[r²SCAN shifted to the HSE06 gap] monoclinic erbium oxyorthosilicate (P21/c): long-wavelength index of refraction = 1.82, ε_∞ = 3.31, real part of the complex refractive index at 589 nm = 1.84, birefringence in the long-wavelength limit = 0.021, birefringence at 589 nm = 0.022, reciprocal dispersive power = 61 [observed: Er2SiO5 (C2/c): refractive index = 1.807 (at 589 nm, least principal value)]
[r²SCAN+rVV10] Rb2AgSrCl5 (Cmc21): m_e* along a = 0.40 m_e, m_e*[001] = 0.47 m_e, electron m* (∥ b) = 0.57 m_e
[DFT-r2SCAN] monoclinic disodium tin trioxide (C2/c): electron effective mass m_n* (density of states) = 0.35 m_e, effective conduction band density of states (300 K) = 5.2e+18 cm⁻³, ΔE to next CB = 1.20 eV, m_h = 14 m_e, m_dh* = 26 m_e, effective density of states in the valence band at 300 K = 3.3e+21 cm⁻³
[DFT-r2SCAN] cubic EuHfO6RaZr (F-43m): volume per atom = 14.6 A^3/atom
[DFT-r2SCAN] AgBiOTe (P4/nmm): G-modulus = 28.7 GPa, modulus of elasticity = 75.9 GPa, ν = 0.32, calculated density = 9.00 g/cm3, hydrostatic bulk modulus = 70.9 GPa, Ranganathan–Ostoja-Starzewski anisotropy index = 0.46
[DFT-r2SCAN] La3Pd4Cu2 (C2/m): elastic constant C46 = 6.9 GPa
[DFT-HSE06] orthorhombic Cl3La2N (Ibam): calculated lowest direct bandgap = 4.47 eV, calculated band gap with SOC = 4.46 eV
[r²SCAN+rVV10] monoclinic AgMo6Te6 (C2/m): reflectivity (450 nm) = 48 %, reflectivity (550 nm) = 42 %, reflectivity (633 nm) = 44 %, reflectivity (650 nm) = 43 %
[DFT-r2SCAN] Ta3Nb2Mo (P21/m): volume-normalised absorption cross-section of a small spherical particle in water over 400–700 nm = 13 μm²/μm³, volume-normalised absorption cross-section of a small spherical particle in water over 700–1350 nm = 4.5 μm²/μm³
[r²SCAN+rVV10] Na6PbI8 (Fm-3m): ΔE(VB1–VB2) = 0.44 eV
[DFT-r2SCAN] orthorhombic Pt4Sc5Si6 (Immm): imaginary part of the interband dielectric function at 0.5 eV = 33, imaginary part of the interband dielectric function at 0.75 eV = 24, imaginary part of the interband dielectric function at 1 eV = 20, imaginary part of the interband dielectric function at 1.25 eV = 18, imaginary part of the interband dielectric function at 1.5 eV = 19, imaginary part of the interband dielectric function at 2 eV = 19
[DFT-HSE06] BiAm3O3 (C2/m): calculated bandgap = 0.00 eV
[r²SCAN+rVV10] cubic Ag3CsSe4Zr (P-43m): 5p orbital population per Cs atom (occupied states) = 6.0, VBM-referenced center of mass of the occupied Cs 5p partial DOS = -7.89 eV, 4d orbital population per Ag atom (occupied states) = 9.9, VBM-referenced center of mass of the occupied Ag 4d partial DOS = -3.19 eV, 4d orbital population per Zr atom (occupied states) = 2.9, 4p orbital population per Se atom (occupied states) = 4.8
[DFT-r2SCAN] tetragonal Au4Ba2Ga3Zn (P-4m2): ⟨V_Bader⟩(Ba) = 25.5 Å^3, ⟨V_Bader⟩(Au) = 27.1 Å^3, ⟨V_Bader⟩(Zn) = 16.2 Å^3, ⟨V_Bader⟩(Ga) = 17.3 Å^3
[r²SCAN + SOC] orthorhombic O15P4SiY2 (P21212): valence-band spin splitting = 0.00 meV, conduction-band spin splitting Δ_c = 0.00 meV
[DFT-r2SCAN] monoclinic Bi2Ca8Ir (C2/m), recoil-free γ-ray resonance absorption by iridium-193: Ir isomer shift relative to Ir metal = 2.00 mm/s
[DFT-r2SCAN] orthorhombic Nb2SiZr (Cmcm): modulus of the niobium nuclear quadrupole coupling e²Qq/h = 35.8 MHz, highest NQR transition frequency for Nb = 5.70 MHz, silicon electric field gradient (V_zz) = -0.91 ×10²¹ V/m², quadrupole asymmetry parameter for silicon = 0.20
[DFT-HSE06] rhombohedral Ba3Bi2O8 (R-3m): calculated lowest direct bandgap = 2.93 eV, calculated band gap with SOC = 2.94 eV, calculated smallest direct gap including spin–orbit coupling (SOC) = 2.94 eV
[r²SCAN+rVV10] C16H14Cl2CuN4S2 (P21/c): energy above the ground-state hull = 266 meV/atom, cohesion energy = 4.87 eV atom⁻¹, calculated density = 1.77 g/cm3
[r²SCAN+rVV10] monoclinic Ag2BaS2Se2Sn (C2): barium electric field gradient (V_zz) = -2.30 ×10²¹ V/m², quadrupole asymmetry parameter for barium = 0.64, modulus of the barium nuclear quadrupole coupling e²Qq/h = 13.1 MHz, highest NQR transition frequency for Ba = 6.99 MHz, tin electric field gradient (V_zz) = -2.00 ×10²¹ V/m², quadrupole asymmetry parameter for tin = 0.36
[DFT-r2SCAN] rhombohedral F10HgPb4 (R-3m): volume per atom = 16.7 A^3/atom
[DFT-HSE06] Li3DyY2S6 (C2/m) (remark: 4f levels left out): calculated lowest direct bandgap = 3.40 eV
[DFT-r2SCAN] CaAu2GaSn (P4/nmm): imaginary part of the interband dielectric function at 3 eV = 11, imaginary part of the interband dielectric function at 5 eV = 6.5
[DFT-r2SCAN] orthorhombic F4LiMgNa (Imma): electron effective mass m_n* (density of states) = 0.64 m_e, effective conduction band density of states (300 K) = 1.3e+19 cm⁻³, ΔE to next CB = 4.14 eV, m_h = 7.3 m_e, m_dh* = 12 m_e, effective density of states in the valence band at 300 K = 1e+21 cm⁻³
[DFT-r2SCAN] cubic FeGaHfIr (F-43m): NN Fe–Ga separation = 2.67 angstrom, NN Hf–Fe separation = 2.67 angstrom, NN Hf–Ir separation = 2.67 angstrom
[DFT-r2SCAN] tetragonal AlCa2O6Ru (P4/mmm): calcium electric field gradient (V_zz) = -1.46 ×10²¹ V/m², quadrupole asymmetry parameter for calcium = 0.92, modulus of the calcium nuclear quadrupole coupling e²Qq/h = 1.44 MHz, highest NQR transition frequency for Ca = 0.280 MHz, aluminum electric field gradient (V_zz) = -1.23 ×10²¹ V/m², quadrupole asymmetry parameter for aluminum = 0.00
[DFT-r2SCAN] tetragonal Mo2NbW (P4/mmm): reflectivity (450 nm) = 58 %, reflectivity (550 nm) = 54 %, reflectivity (633 nm) = 58 %, reflectivity (650 nm) = 60 %
[DFT-r2SCAN] tetragonal Al2RhRu (P4/mmm): L* = 71, colour parameter a* = 3, CIELAB b* = 1, CIE 1976 a,b chroma = 3
[DFT-r2SCAN] Ca2MgSn2 (P4/mbm): modulus of the magnesium nuclear quadrupole coupling e²Qq/h = 7.30 MHz, highest NQR transition frequency for Mg = 2.19 MHz, tin electric field gradient (V_zz) = -16.5 ×10²¹ V/m², quadrupole asymmetry parameter for tin = 0.52
[DFT-HSE06] C6H7ClO3 (Pnma): calculated lowest direct bandgap = 4.03 eV, calculated band gap with SOC = 4.03 eV
[DFT-r2SCAN] tetragonal CuRh4Sb3Sr2 (P-4m2): calculated band gap with SOC = 0.00 eV
[DFT-r2SCAN] HfRhZn (Cmcm): volume per atom = 16.5 A^3/atom